Simulation summary

PBEsol ΔSCF on HSE06 geometries gives an O atom (bonded to 1 Si at 1.61 Å and 2 Hf at 2.16 to 2.22 Å; 3.9 Å from the defect's centre; 1.0 Å into the amorphous HfO2 from the interface) at an O vacancy with added H (charge -1; 1.5 Å into the amorphous HfO2 from the interface) in a stack of a-HfO<sub>2</sub>-coated a-SiO<sub>2</sub> (remark: atoms' shifts narrowly missed their lab check; one small model of the interface) a XPS binding-energy shift of O 1s from the same atom's defect-free value of -0.17 eV, an initial-state O 1s binding energy shift relative to the same atom in the defect-free structure of -0.18 eV and a final-state relaxation contribution to the O 1s BE shift vs. the same atom with no defect of 0.01 eV.

PBEsol ΔSCF on r2SCAN geometries gives the S<sub>O</sub>-Mg<sub>Ga</sub> associate in β-Ga<sub>2</sub>O<sub>3</sub> (space group C2/m) (charge +3, on the O site with 3 Ga at 1.84 to 1.94 Å and the Ga site with 6 O at 1.94 to 2.07 Å, atom: O with 1 S at 1.61 Å, 1 Ga at 1.94 Å and 1 Mg at 2.20 Å, 1.6 Å from the defect) (remark: such values missed their lab check) an O 1s core-level shift relative to the same site in the perfect crystal of 2.89 eV and an O 1s core-level binding energy shift relative to the average over O sites in the perfect crystal of 2.67 eV.

r2SCAN ΔSCF predicts that an O atom (bonded to 1 Nb at 1.98 Å and 3 Ru at 2.14 to 2.20 Å; bonded to the added Nb; 1.5 Å outside the electrode's outer plane) at Nb on Si's site (2.5 Å into the amorphous SiO2 from the electrode's outer plane) in a stack of Ru(0001)/a-SiO<sub>2</sub>/Ru(0001) MIM structure with 1.1 added oxygen atoms per nm² (remark: atoms' shifts narrowly missed their lab check; one small model of the interface) has a XPS binding-energy shift of O 1s from the same atom's defect-free value of 0.00 eV.

HSE06 ΔSCF on r2SCAN geometries gives an O atom (neighbours Ga at 1.84 Å (which has 4 O), Zn at 1.99 Å (4 O), In at 2.11 Å (6 O); 2.58 Å from the defect) at an O vacancy (charge 0; the missing O was bonded to 2 Ga and 1 Zn; nearest metals Ga at 1.5 Å, Ga at 1.6 Å, Zn at 2.2 Å, Zn at 3.6 Å and Zn at 3.6 Å) in amorphous In-Ga-Zn-O (In:Ga:Zn = 1:4:1) (remark: not checked against measurements; a learned potential made the glass) an E<sub>B</sub>(O 1s) − ⟨E<sub>B</sub>(O 1s, defect-free film)⟩ of -0.34 eV.

LAK ΔSCF on r2SCAN geometries gives an O atom (neighbours Ga at 1.83 Å (which has 4 O), Zn at 1.88 Å (4 O), In at 2.26 Å (5 O); 3.76 Å from the defect) at an O vacancy holding two H (charge 0; as two H on metals; the missing O was bonded to 1 In and 3 Zn; nearest metals Zn at 1.8 Å, In at 1.9 Å, Zn at 2.0 Å, Zn at 3.2 Å and Zn at 3.2 Å) in low-density a-InGaZnO<sub>4</sub> model with ρ = 4.75 g·cm⁻³ (remark: not checked against measurements; a learned potential made the glass; includes a lasting rearrangement of the glass) an E<sub>B</sub>(O 1s) − ⟨E<sub>B</sub>(O 1s, defect-free film)⟩ of -0.86 eV.

r2SCAN ΔSCF on HSE06 geometries predicts that an O atom (bonded to 4 Ga at 1.93 to 2.07 Å; 4.6 Å from the defect's centre; 1.6 Å into the β-Ga2O3 from the interface) at an O vacancy (charge +2; 6.0 Å into the β-Ga2O3 from the interface) in a stack of a-Al<sub>2</sub>O<sub>3</sub> on (-201)-oriented β-Ga<sub>2</sub>O<sub>3</sub> (remark: atoms' shifts narrowly missed their lab check; one small model of the interface; the glass has partly ordered) has an O 1s core-level binding-energy shift vs. the mean line in undefected β-Ga<sub>2</sub>O<sub>3</sub> of 0.59 eV.

LAK ΔSCF on r2SCAN geometries gives an O atom (neighbours Zn at 1.98 Å (which has 4 O), In at 2.03 Å (6 O), In at 2.06 Å (5 O)) in amorphous In-Ga-Zn-O (In:Ga:Zn = 5:1:6) (pristine, quenched model 5) (remark: not checked against measurements; a learned potential made the glass) an E<sub>B</sub>(O 1s) − ⟨E<sub>B</sub>(O 1s, defect-free film)⟩ of -0.53 eV.

HSE06 ΔSCF on r2SCAN geometries gives Rh<sub>Mg</sub> in MgO (space group Fm-3m) (charge +1, atom: O with 1 Rh at 2.08 Å and 5 Mg at 2.12 to 2.15 Å, 2.1 Å from the defect) (remark: such values missed their lab check) a change in oxygen 1s binding energy from its perfect-crystal value of 0.86 eV.

HSE06 ΔSCF on HSE06+D3(BJ) geometries predicts that an O atom (bonded to 2 Hf at 1.95 to 1.99 Å with an angle of 108°; 4.0 Å from the defect's centre; 0.8 Å into the amorphous HfO2 from the interface) at a Se vacancy with added 2 H (charge -1; spin moment 1 μB; 2.0 Å into the monolayer WSe2 from the interface) in a stack of amorphous HfO<sub>2</sub> film on a monolayer of WSe<sub>2</sub> (remark: atoms' shifts narrowly missed their lab check; one small model of the interface; the mean of any spin-split line) has a XPS binding-energy shift of O 1s from the same atom's defect-free value of 0.10 eV.

r2SCAN ΔSCF gives an O atom (neighbours Ga at 1.88 Å (which has 5 O), Ga at 1.92 Å (3 O), In at 2.08 Å (5 O); 3.23 Å from the defect) at an O vacancy with one H 3.2 Å away (charge -1; as H on metal; the missing O was bonded to 1 In and 2 Ga; the metals nearest to the vacant site are In at 1.7 Å, Ga at 1.7 Å, Ga at 2.2 Å, Ga at 2.6 Å and Ga at 3.5 Å) in amorphous In-Ga oxide (In:Ga = 1:1) (remark: not checked against measurements; a learned potential made the glass; metals trap two of the electrons, and in HSE06 such forms are almost never as stable as charge +1; includes a lasting rearrangement of the glass; without the cell's charged background, about 0.2 eV higher per unit of positive charge) an E<sub>B</sub>(O 1s) − ⟨E<sub>B</sub>(O 1s, defect-free film)⟩ of -0.50 eV.

r2SCAN ΔSCF on HSE06 geometries gives an O atom (bonded to 3 Zr at 2.08 to 2.18 Å; 2.6 Å from the defect's centre; 4.5 Å into the amorphous ZrO2 from the other interface) at an O vacancy (charge 0; 5.5 Å into the amorphous ZrO2 from the interface) in a stack of a-ZrO<sub>2</sub>-coated a-Al<sub>2</sub>O<sub>3</sub> (remark: atoms' shifts narrowly missed their lab check; one small model of the interface) an oxygen 1s binding energy minus its average over the interior of the amorphous ZrO<sub>2</sub> lacking the defect of -0.14 eV.

PBEsol ΔSCF on r2SCAN geometries gives Rh<sub>Ti</sub> in tetragonal SrTiO<sub>3</sub> (space group I4/mcm) (charge -1, atom: O with 1 Ti at 1.88 Å, 1 Rh at 2.00 Å and 4 Sr at 2.68 to 2.84 Å, 2.0 Å from the defect) (remark: such values missed their lab check) an O 1s core-level shift relative to the same site in the perfect crystal of 0.40 eV and an O 1s core-level binding energy shift relative to the average over O sites in the perfect crystal of 0.39 eV.

HSE06 ΔSCF gives an O atom (bonded to 2 Ge at 1.72 to 1.73 Å with an angle of 158°; 3.6 Å from the defect's centre; 2.9 Å into the amorphous GeO2 from the interface) at a Ge dangling bond (backed by two Ge and one O) with added F (charge 0; 0.1 Å into the Ge from the interface) in a stack of Ge(001)–GeO<sub>2</sub> interface (remark: atoms' shifts narrowly missed their lab check; one small model of the interface) a XPS binding-energy shift of O 1s from the same atom's defect-free value of -0.15 eV.

LAK ΔSCF on r2SCAN geometries gives an O atom (neighbours Ga at 1.88 Å (which has 4 O), In at 2.09 Å (5 O), In at 2.13 Å (5 O); 2.59 Å from the defect) at an O vacancy (charge +2; the missing O was bonded to 4 In; nearest metals In at 2.1 Å, In at 2.2 Å, In at 2.4 Å, In at 2.7 Å and In at 3.2 Å) in a-In-Ga-O (cation ratio In:Ga = 2:1) (remark: not checked against measurements; a learned potential made the glass; without the cell's charged background, about 0.2 eV higher per unit of positive charge) an E<sub>B</sub>(O 1s) − ⟨E<sub>B</sub>(O 1s, defect-free film)⟩ of 0.37 eV.

PBEsol ΔSCF on HSE06 geometries predicts that an O atom (bonded to 3 Al at 1.73 to 1.86 Å; 3.0 Å from the defect's centre; 2.9 Å into the amorphous Al2O3 from the interface at the Ga face (0001) of GaN) at an O vacancy with added H (charge +1; 0.7 Å into the amorphous Al2O3 from the interface at the Ga face (0001) of GaN) in a stack of Al2O3 on GaN(0001) (remark: atoms' shifts narrowly missed their lab check; one small model of the interface; the glass has partly ordered) has a XPS binding-energy shift of O 1s from the same atom's defect-free value of 0.54 eV, an initial-state O 1s binding energy shift relative to the same atom in the defect-free structure of 0.57 eV and a final-state relaxation contribution to the O 1s BE shift vs. the same atom with no defect of -0.03 eV.

HSE06 ΔSCF on r2SCAN+rVV10 geometries predicts that an O atom (in NO; bonded to N) of reacted NO (inserted into a surface Si-Si bond) on Si(100)-(2×1):H with H–Si–Si–H dimers (surface concentration Γ = 0.85 nm⁻²) (remark: not checked against measurements; other products may be lower; less sure, as electrons probably drifted into a level that the hole pulls down; about the mean of a spin-split line) has an O 1s core-level shift with respect to O bound to 2 H atoms in gaseous H<sub>2</sub>O of -4.94 eV.

HSE06 ΔSCF on r2SCAN geometries gives an O atom (of a hydroxyl; neighbours Zn at 1.97 Å (which has 5 O), Zn at 2.07 Å (5 O), Zn at 2.09 Å (5 O); H at 0.970 Å; 0.97 Å from the defect) at interstitial H (charge +1; as a hydroxyl; nearest metals Zn at 2.4 Å, Zn at 2.4 Å, Zn at 2.5 Å, Zn at 2.7 Å and In at 2.7 Å) in amorphous In-Ga-Zn-O (In:Ga:Zn = 1:1:4) (remark: a learned potential made the glass; without the cell's charged background, about 0.2 eV higher per unit of positive charge) an E<sub>B</sub>(O 1s) − ⟨E<sub>B</sub>(O 1s, defect-free film)⟩ of 1.06 eV.

PBEsol ΔSCF on r2SCAN geometries gives the Si<sub>Ge</sub>-Al<sub>Ge</sub> associate in hexagonal GeO<sub>2</sub> (charge -1, atom: O with 1 Si at 1.59 Å and 1 Al at 1.74 Å, 1.6 Å from the defect) (remark: such values missed their lab check) a change in oxygen 1s binding energy from its perfect-crystal value of -1.59 eV.

HSE06 ΔSCF on r2SCAN+rVV10 geometries gives a surface O atom (bonded to 3 La, and to Si of the adsorbate; 0.1 Å below the adsorbate-free surface's top heavy atom) beside reacted SiH2I2 (split into H2ISi (on O) and I (on La)) on (0001) face of hexagonal-phase La<sub>2</sub>O<sub>3</sub> after hydroxylation, with OH at an areal density of 10.0 nm⁻² (surface concentration Γ = 0.83 nm⁻²) (remark: its lab check passed, but had no case like this; one of several forms of this termination; the surface is metastable, as it has a lower form; the substrate's O line converged slowly; other products may be lower; a little less sure, as it converged slowly) a ΔE<sub>B</sub>(O 1s) relative to the substrate line of 1.85 eV.

LAK ΔSCF on r2SCAN geometries gives an O atom (bonded to 3 Zr at 2.02 to 2.12 Å; 3.5 Å from the defect's centre; 4.2 Å into the monoclinic ZrO2(010) from the electrode's outer plane) at interstitial F (2.1 Å into the monoclinic ZrO2(010) from the electrode's outer plane) in a stack of monoclinic ZrO<sub>2</sub>(010) sandwiched between TiN(001) electrodes with an excess of 5.5 O atoms/nm² (remark: atoms' shifts narrowly missed their lab check; one small model of the interface; includes a wider rearrangement of the stack; the shift's zero is unsure by a few tenths of an eV) an O 1s XPS chemical shift relative to the average binding energy 3–5.5 Å from the metal electrode in defect-free monoclinic ZrO<sub>2</sub>(010) of -0.17 eV.

r2SCAN ΔSCF on r2SCAN+rVV10 geometries predicts that an O atom (in CO; bonded to C) of the adsorbed product of the step CoCp(CO)2 → Co(C5H5)(CO)* + CO* on adsorbate-free Cu (110) facet (surface concentration Γ = 0.93 nm⁻²) (remark: not checked against measurements; the product may have lower forms) has a ΔE<sub>B</sub>(O 1s) + Φ(adsorbate-free surface), relative to gaseous (C5H5)Co(CO)2, O bonded to C of -1.65 eV, an initial-state part of the O 1s shift (relative to O bonded to C in gaseous CoCp(CO)2, after adding the adsorbate-free surface's work function) of 1.25 eV and a final-state (screening) part of the O 1s shift (relative to O bonded to C in gaseous CoCp(CO)2, after adding the adsorbate-free surface's work function) of -2.90 eV.

HSE06 ΔSCF predicts that an O atom (bonded to 2 Si at 1.56 to 1.71 Å with an angle of 134°; 1.8 Å from the defect's centre; 5.9 Å into the amorphous SiO2 from the other interface) at an O vacancy (charge +2; 5.8 Å into the amorphous SiO2 from the interface) in a stack of o-phase Hf<sub>0.5</sub>Zr<sub>0.5</sub>O<sub>2</sub>(100) on an amorphous SiO<sub>2</sub> layer (remark: atoms' shifts narrowly missed their lab check; one small model of the interface; the alloy is an ordered stand-in; includes this model's interface dipole) has an O 1s core-level binding energy shift, referenced to the mean line inside orthorhombic Hf<sub>0.5</sub>Zr<sub>0.5</sub>O<sub>2</sub> without the defect of 4.62 eV.

HSE06 ΔSCF on r2SCAN geometries predicts that Mg on Al's site next to Si on Al's site in alpha-Al2O3 (space group R-3c) (charge 0, atom: O with 1 Si at 1.84 Å, 2 Al at 1.84 to 1.89 Å and 1 Mg at 2.11 Å, 1.8 Å from the defect) (remark: such values missed their lab check) has a change in oxygen 1s binding energy from its perfect-crystal value of 0.12 eV.

PBEsol ΔSCF on r2SCAN+rVV10 geometries gives an O atom (bonded to C, and to Zn of the surface; accepting an H bond from O) of intact adsorbed hexafluoroacetylacetone (enol) on wurtzite ZnO(10-10) fluorinated to 11.9 F/nm² (surface concentration Γ = 0.75 nm⁻²) (remark: not checked against measurements; the surface is metastable, as it has a lower form; at best metastable, as a reacted form is lower; a bond of the surface opens; less sure, as electrons probably drifted into a level that the hole pulls down) a ΔE<sub>B</sub>(O 1s) vs. O bonded to C in gas-phase Hhfac of 0.36 eV.